Simulation summary

With r2SCAN, we obtain for the (010) K₂PdS₂ surface (Cmc2₁, no. 36) (5.7 Å film) a valence band maximum below the vacuum level of 2.86 eV.

Calculations on the (100) Fr₅AuBr₄ surface (I4/mmm, no. 139) (5.2 Å film) with r2SCAN yield a valence band maximum below the vacuum level of 4.67 eV.

With HSE06, we obtain for the (112̄0) dicalcium nitride hydride surface (R3̄m, no. 166) (3.5 Å film) a valence band maximum below the vacuum level of 3.12 eV.

With LDA, we obtain for a nanosheet of titanium(II) bromide (C2/m, no. 12) (2 layers) a valence band maximum below the vacuum level of 4.44 eV.

With HSE06, we obtain for the (100) Cs₂NiPo₂ surface (Immm, no. 71) (7.9 Å film) a valence band maximum below the vacuum level of 2.47 eV.

With LDA, we obtain for the (10-11) surface of KCaBr3 (R-3) (12.5 Å film) a valence band maximum below the vacuum level of 6.34 eV.

Calculations on the (100) surface of LaBS3 (P21/m) (20.1 Å film) with HSE06 yield a valence band maximum below the vacuum level of 6.12 eV.

Calculations on a nanosheet of germanium monotelluride with sX-LDA yield a valence band maximum below the vacuum level of 4.84 eV.

With r2SCAN, we obtain for the (110) zircon-type holmium vanadate surface (5.0 Å film) a valence band maximum below the vacuum level of 7.48 eV.

Calculations on the (112̄0) BaMgAsH surface (P3m1, no. 156) (6.8 Å film) with TASK yield a valence band maximum below the vacuum level of 3.98 eV.

Calculations on the (112̄0) In₂Ga₂STe₃ surface (R3m, no. 160) (4.1 Å film) with PBEsol yield a valence band maximum below the vacuum level of 5.16 eV.

Calculations on the (100) AuInTe₂ surface (P2₁, no. 4) (20.5 Å film) with r2SCAN yield a valence band maximum below the vacuum level of 5.28 eV.

Calculations on the (010) Cd₂ZnSe₃ surface (Imm2, no. 44) (18.9 Å film) with r2SCAN yield a valence band maximum below the vacuum level of 5.86 eV.

With HISS, we obtain for the (110) K₂Pd₃Se₄ surface (Fmmm, no. 69) (5.5 Å film) a valence band maximum below the vacuum level of 4.03 eV.

With HSE06, we obtain for the (100) surface of In4AlP4Sb (Imm2) (8.4 Å film) a valence band maximum below the vacuum level of 4.99 eV.

Calculations on a (001) thin film of calcium dioxide (about 14 Å thick, with Sr for the outermost Ca) with HISS yield a valence band maximum below the vacuum level of 4.56 eV.

With PBEsol, we obtain for the (010) Y₂CrMnO₆ surface (P2₁/c, no. 14) (5.6 Å film) (remark: not the ground state) a valence band maximum below the vacuum level of 4.08 eV.

With PBEsol+D3(BJ), we obtain for the (110) surface of Cu2CdGeSe4 (Pmn21) (10.4 Å film) a valence band maximum below the vacuum level of 4.84 eV.

Calculations on the (112̄0) ScAgTe₂ surface (R3m, no. 160) (6.3 Å film) with HISS+SOC yield a valence band maximum below the vacuum level of 5.86 eV.

With LAK, we obtain for a nanosheet of Sn₂SSe₃ (Cm, no. 8) (2 layers) (remark: doubtful) a valence band maximum below the vacuum level of 6.29 eV.

Calculations on the (100) Fr₂AgAuCl₆ surface (I4/mmm, no. 139) (7.2 Å film) with r²SCAN+rVV10 yield a valence band maximum below the vacuum level of 6.62 eV.

Calculations on the (111) Cs₂MnBr₆ surface (Fm3̄m, no. 225) (12.2 Å film) with EV93 yield a valence band maximum below the vacuum level of 5.73 eV.

With r2SCAN, we obtain for the (112̄0) RbLiRhF₆ surface (P312, no. 149) (5.3 Å film) a valence band maximum below the vacuum level of 7.31 eV.

With r²SCAN+D3(BJ)-ATM, we obtain for a nanosheet of TiSn₂Pt₂Se₁₀ a valence band maximum below the vacuum level of 5.90 eV.